Computed values

| Compound | System | Method | Remark | ω_harm [cm-1] |
|---|---|---|---|---|
| α-cristobalite SiO2(101) with 4.9 single silanols per nm² | band of the rock of CH3 bonded to Hf (the higher in wavenumber of 2 such; one mode per cell) at the reacting site after the step O-H* + Hf(MeCp)2Me(OMe) → O-Hf(MeCp)2Me* + MeOH, 1.6 nm² cell | rev-vdW-DF2 | such values missed their lab check in r2SCAN+rVV10; the product may have lower forms | 741 |